Within r²SCAN, Lu₃Pb₂ScTe₂ (space group P4/mmm) is found to have a magnetic moment of 0.0 μB/atom.

AsBCd₂F₄ (space group I4̄2d) was studied in r²SCAN+rVV10, where its magnetic moment equals 0.0 μB/atom.

Within r²SCAN, BaCuSbTe₃ (space group Pmn2₁) is found to have a magnetic moment of 0.0 μB/atom.

Within r²SCAN+rVV10, ordered Cs₀.₂₅Rb₀.₂₅Li₀.₅Cl (space group P4mm) is found to have a magnetic moment of 0.0 μB/atom.

AgAsCl₂Hg₂ (space group I4̄2d) was studied in r²SCAN, where its magnetic moment equals 0.0 μB/atom.

cubic NaO₃Ta was studied in r²SCAN+rVV10, where its magnetic moment equals 0.0 μB/atom.

Within r²SCAN, O₅Sb₂Si (space group P2₁/c) is found to have a magnetic moment of 0.0 μB/atom.

Within r²SCAN, AuHgPd₂ (space group I4/mmm) is found to have a magnetic moment of 0.0 μB/atom.